Calculated properties

According to PBEsol+D3(BJ), orthorhombic arsenic (As) [Imma] has a calculated energy gap of 0.0 eV. As measured, As (grey amorphous) has a band gap of 1.2 eV (300 K).